Simulation summary

Formula  Space group  Case  Method  Remark  Result
SiO₂/Si(001) under 1.5% biaxial compressive strain  -  Si dangling bond (backed by three Si, a model of the Pb1 centre) (charge 0; spin moment 1 μB; 1.0 Å into the Si from the interface; nearest its centre are Si at 0.0 Å, Si at 2.3 Å and Si at 2.3 Å) in a stack  PBEsol on HSE06 geometries  atoms' shifts narrowly missed their lab check; one small model of the interface  Si 2p ΔBE due to the defect (initial state, single atom, r = 0.0 Å from the defect centre) 0.25 eV; mean defect-induced chemical shift of the silicon 2p binding energy (initial state, 3 atoms at 2.3 Å from the defect centre) 0.05 eV; initial-state O 1s BE shift due to the defect for the atom with the lower of 2 distinct values 3.2 Å from its center -0.04 eV; defect-induced O 1s core-level binding energy shift (initial-state approximation, single atom at 3.2 Å from the defect centre, higher-valued of 2 groups there) 0.08 eV; O 1s ΔBE due to the defect (initial state, single atom, r = 3.3 Å from the defect centre) 0.00 eV; mean defect-induced chemical shift of the oxygen 1s binding energy (initial state, 2 atoms at 3.4 Å from the defect centre) 0.03 eV
Si(111) with one H on each top Si atom  -  etch step H(g) → H (on the site's own Si), with the surface's Si-Si (the named bond) parted, which frees SiH2(OH)2 (the first reaction of H• near the Si-Si back bond of (*Si)SiH(OH)2), 1.15 nm^2 surface supercell  r²SCAN+rVV10  this method missed its lab check on barriers; another bond may react more easily; its electronic state is in doubt; semilocal DFT tends to lower or remove radicals' barriers  reverse barrier 1.31 eV
Zr  P6₃/mmc  H interstitial, most stable site with zero-point energy, H next to 6 Zr, H taken from H2 gas  r2SCAN  -  zero-point-corrected energy of solution ΔE_sol -0.47 eV
amorphous gallium-zinc oxide (5:1 Ga:Zn)  -  O atom (bonded to 2 Ga and 1 Zn; 3.20 Å from the defect) at interstitial H (charge +1; as a hydroxyl; nearest metals Ga at 2.3 Å, Ga at 2.4 Å, Zn at 2.4 Å, Ga at 2.7 Å and Ga at 2.8 Å)  LAK on r²SCAN geometries  such values missed their lab check; a learned potential made the glass  C_Q(¹⁷O) 5.15 MHz
gaseous Zr(NH2)2(NMe2)⁺  -  singlet, cation of: diamido(dimethylamido)zirconium  ωB97X-D3(BJ)  -  Hirshfeld charge of the zirconium atom 1.05 e; charge on each amido ligand (Hirshfeld) -0.07 e; Hirshfeld partial charge of the N(CH3)2 ligand 0.09 e
perovskite SrTiO₃ with 1 Ti replaced by Zn and 2 Sr by La in a supercell of 4 formula units  -  relaxed to zero stress, lowest-energy configuration sampled, SG P1  r²SCAN+rVV10  not checked against measurements  avg. bond distance for Sr 2.705 Å; shortest Sr bond length 2.499 Å; Sr effective coordination number 9.7; greatest distance of any Sr atom from its ideal site 0.07 Å; avg. bond distance for La 2.602 Å; shortest La bond length 2.403 Å
amorphous indium-zinc oxide (1:2 In:Zn)  -  O atom (bonded to 1 In and 3 Zn; 3.72 Å from the defect) at an O vacancy (charge +2; the missing O was bonded to 1 In and 3 Zn; nearest metals Zn at 2.0 Å, Zn at 2.2 Å, In at 2.4 Å, Zn at 2.7 Å and Zn at 3.3 Å)  r2SCAN  such values missed their lab check; a learned potential made the glass; includes a lasting rearrangement of the glass  C_Q(¹⁷O) -2.22 MHz; EFG asymmetry parameter η 0.83
anatase-TiO₂ (101) surface without adsorbates  -  reaction SiMe3(NMe2) → SiMe3* + NMe2* (dissociative adsorption), periodic surface cell, 1.16 nm²  HSE06-D3(BJ)//r²SCAN+rVV10  r2SCAN+rVV10 missed its lab check on barriers  Ea from the adsorbed state 0.75 eV; ETS relative to separated reactants -0.63 eV; reverse barrier 0.82 eV; overall barrier height, largest energy difference between any state and a later, higher one 0.75 eV
β-Si₃N₄  P6₃/m  B–C complex (B_Si–C_N), charge +1, spin 1/2, on the N site with 3 Si at a mean 1.73 Å, about C1 symmetry, nucleus: C with 1 N at 1.54 Å and 2 Si at 1.88 Å, part of the defect and with the most spin  PBEsol on HSE06 geometries  -  isotropic ¹³C hyperfine coupling constant 105 MHz; axial component b of the carbon-13 hyperfine tensor (A∥ = a + 2b) 64.5 MHz; atomic spin population (Voronoi partitioning) 0.674 electrons
isolated Mn⁰–Ni⁰ atom pair  -  lowest electronic state found, relative to the separated-atom limit  scalar-relativistic r²SCAN  not checked against measurements  pair interaction energy at an interatomic distance of 0.25 Å 7579.2 eV; pair interaction energy at an interatomic distance of 0.3 Å 4885.8 eV; pair interaction energy at an interatomic distance of 0.35 Å 3325.4 eV; pair interaction energy at an interatomic distance of 0.4 Å 2360.1 eV; pair interaction energy at an interatomic distance of 0.45 Å 1634.2 eV; pair interaction energy at an interatomic distance of 0.5 Å 1137.5 eV
Si dangling bond with two C back-bonds and one N back-bond near the nitridated SiO₂/4H-SiC(112̄0) interface  -  0.6 Å into the 4H-SiC from interface 1, total charge 0, reaction: Si-H → bare Si + H on a nearby anion  HSE06 + transition-state theory with a kT/h prefactor  one path at one site in one model; this method missed its lab check  lg(kf/s⁻¹), ZPE-corrected, at 125 °C -22.7; lg(kf/s⁻¹), ZPE-corrected, at 400 °C -7.9
adsorbed cyclic C(CHCH₃)CHCHCHCH on the NiSi(111) surface exposing both Ni and Si  -  -  detailed balance with unit sticking on optB88-vdW//rev-vdW-DF2  the same calculation in rev-vdW-DF2 missed its lab check on binding energies  log10 of the thermal desorption rate constant k_des in s⁻¹ at 200 °C -5.5; log10 of the thermal desorption rate constant k_des in s⁻¹ at 300 °C -1.3; log10 of the thermal desorption rate constant k_des in s⁻¹ at 400 °C 1.7
bare C54-TiSi2(001)  -  W atom (bonded to 6 C, and to Si of the surface) of intact adsorbed W(CO)6, coverage 0.64 per nm²  r²SCAN ΔSCF on r²SCAN+rVV10 geometries  its lab check passed, but had no case like this; the thin slab distorts; the surface is metastable, as it has a lower form; its calibration, in a metal, may not carry over; at best metastable, as a reacted form is lower; less sure for a transition metal in a compound  W 4f7/2 binding energy (referenced to the Fermi level, calibrated to one measured line) 31.26 eV
bare Ru(0001)  -  band of the Ru-O stretch of O bonded to Mo and Ru (one mode per cell) at the reacting site after the step MoOCl4 → MoOCl3* + Cl*, 1.0 nm² cell  PBEsol  the product may have lower forms  average length of the stretching bonds 2.042 Å
monolayer GaSe-type AlTe on a polar monolayer of α-In2Se3  -  1×1 on 1×1 cells, the polar layer strained to fit, the polar layer's dipole away from GaSe-type AlTe, which lies on its sixfold side  rev-vdW-DF2 with spin-orbit coupling  not checked against measurements  valence band edge of GaSe-type AlTe relative to the vacuum below the polar layer -4.664 eV; conduction band offset (GaSe-type AlTe's edge minus the polar layer's) 1.478 eV; conduction band edge of GaSe-type AlTe relative to the vacuum below the polar layer -2.978 eV
amorphous SiOₓ with x = 1.5 (modelled as Si44O66)  -  reaction Si-Si + HF → Si-F + H-Si of one molecule with one Si-Si bond, at one 2.33 Å bond picked for a low transition state, with the attacked Si bonded to 2 O and 2 Si, and the leaving Si to 2 O and 2 Si at angles of 101°, 111° and 122° to the bond  transition-state theory on r²SCAN+rVV10  not checked against measurements; the glass is a bond-switching model; the highest of 2 saddles; no tunnelling or back reaction  log₁₀(k0/s⁻¹) at 900 °C, with the zero-point term absorbed into the prefactor k0 12.7